With r2SCAN+rVV10, we obtain for iron(II,III) sulfide (Fe₃S₄) in C2/m a computed energy band gap of 0.00 eV.
With r2SCAN, we obtain for Mg₂MnH₇ in P4̄2₁m a ρ of 2.52 g/cc, an E_compound − E_competing phases of -2 meV atom⁻¹ and a cohesive energy of 2.51 eV atom⁻¹.
Calculations on ZnGaBS4 in P222 with r2SCANh yield a formation energy per atom of -0.71 eV atom⁻¹.
With r2SCAN, we obtain for Sr3EuO4 in Cmmm a V/N of 16.9 Å^3/atom.
Calculations on CoNiH₂ in P4/mmm (non-spin-polarized) with r2SCAN yield a bulk modulus K of 236 GPa.
Calculations on Rb4HfSiS6 in Cm (no spin) with r2SCAN+rVV10 yield a V/N of 31.0 Å^3/atom.
Calculations on HgPt₃O₆ in Cmmm with r2SCAN yield a ρ of 12.27 g/cc, an E_compound − E_competing phases of -60 meV atom⁻¹ and a cohesive energy of 4.09 eV atom⁻¹. As measured, HgPt3O6 (phase not stated) has a density of 12.33 g/cm³ (pycnometry).
Calculations on Li₂CaHfF₈ in I4̄ with HSE06 yield a net spin moment of 0.00 μB per atom.